DFT results

Within HSE06, C on Si's site near the interface of SiO2 on 4H-SiC(11-20) (0.9 Å into the 4H-SiC from interface 1, at a site bonded to 3 C + 1 O) (remark: one site in one model; one charge is only metastable; this method missed its lab check; includes rebonding) is found to have a fixed-geometry -2 → -1 level above the valence-band edge of 4H-SiC of 2.42 eV, an E<sub>rel</sub> (q: -2 → -1, after the vertical transition) of 1.00 eV and an offset ΔQ of the potential energy minima in the configuration coordinate diagram, -1/-2 of 1.7 amu^½ Å. The band of the O-C stretch of CH2 bonded to C and O (mixed with the skeletal bend at CH2 bonded to C and O; rock of CH2 bonded to C and O; the lower in wavenumber of 2 such; one mode per cell) at the reacting site after the step O-HfCl3* + glycol → O-HfCl2(OCH2CH2OH)* + HCl (earlier: HfCl4 binds at O-H and loses Cl as HCl) on α-cristobalite SiO<sub>2</sub>(101) with a single-silanol density of 4.9 nm⁻² (cell covering 1.6 square nanometres) was studied in rev-vdW-DF2 (remark: not checked against measurements; the product may have lower forms), where its out-of-plane IR intensity per cell equals 6.1 km/mol. The etch step (*Ge)GeCl3 + Br(g) → *Ge• + GeBrCl3(g) (Br• breaking the last Ge-Ge back bond; once the site has reacted with 2 Cl2) on dimer-reconstructed Ge(100)-(2×1) surface with each dimer atom capped by one Cl (simulation cell with a 1.28 nm² cross-section parallel to the surface) was studied in HSE06-D3(BJ)//r²SCAN+rVV10 with a ωB97M-V cluster correction (remark: r2SCAN+rVV10 missed its lab check on barriers; includes the strain of a crowded layer; semilocal DFT tends to lower or remove radicals' barriers), where its activation barrier relative to the adsorbed state equals 0.62 eV. A Ga atom (bonded to 4 O; 3.70 Å from the defect) at an O vacancy holding one H (charge -1; as H on metal; the missing O was bonded to 3 Ga; nearest metals Ga at 1.9 Å, Ga at 2.1 Å, Ga at 2.4 Å, Ga at 2.7 Å and Ga at 3.4 Å) in a-InGaO (In:Ga = 1:2) was studied in r2SCAN (remark: such values missed their lab check; a learned potential made the glass; it may ionize in a larger cell; metals trap two of the electrons, and in HSE06 such forms are almost never as stable as charge +1), where its ⁷¹Ga QCC (C_Q) equals -11.2 MHz and its η (EFG) equals 0.39. Within ωB97M-V/SMD//B3LYP-D4, the oxidation by HO<sub>2</sub>⁻(aq) of the Si-C bond of the Si(OH)F<sub>2</sub>-CH<sub>3</sub> cluster, a model of low-k organosilicate (3 additional explicit water molecules, 1 M etchant, stepwise oxidation) (remark: this method missed its lab check; probably too high, as this functional overestimates saddles with a long O-O bond) is found to have a Gibbs energy of the second transition state relative to the separated reactants (C-O forms, Si-C breaks and O-O breaks, 25 °C) of 97.7 kJ/mol. Within PBEsol, the palladium interstitial (Pd<sub>i</sub>) in rhombohedral perovskite LAO (ground-state configuration along the migration path) (remark: rough, as the host's stress is far from linear; depends on the cell's size; not checked against measurements) is found to have a min eig(P<sub>ij</sub>), elastic dipole tensor, q = +2, E<sub>F</sub> − E<sub>VBM</sub> = 0 (positive for expansion) of 18.2 eV, an intermediate principal value of the elastic dipole tensor (positive = expansive) for charge state +2, Fermi level at the VBM of 22.7 eV and a largest principal elastic dipole component, q = +2, Fermi level referenced to and set at the VBM (positive sign for lattice dilation) of 37.0 eV. 2-atom Fe nucleus on an Ag(111) substrate (most stable configuration found, no reaction with the surface) was studied in RPBE (remark: the same calculation in r2SCAN+rVV10 missed its lab check), where its energy released per atom when isolated adatoms aggregate into the cluster (positive if exothermic) equals 0.43 eV, its ΔE for detaching one adatom to infinite separation on the surface equals 0.85 eV, its formation energy per metal atom (reference: bulk metal) equals 2.05 eV and its average binding energy per atom of the supported cluster, free-atom reference (positive = bound) equals 2.22 eV. A Ga atom (bonded to 5 O; to 4 O without the defect; 3.22 Å from the defect) at an O vacancy (charge +2; the missing O was bonded to 1 In, 2 Ga and 1 Zn; nearest metals In at 1.9 Å, Ga at 2.2 Å, Zn at 2.2 Å, Ga at 2.3 Å and Zn at 2.9 Å) in amorphous 2:1:1 indium-gallium-zinc oxide was studied in LAK on r²SCAN geometries (remark: such values missed their lab check; a learned potential made the glass), where its ⁷¹Ga QCC (C_Q) equals -15.4 MHz.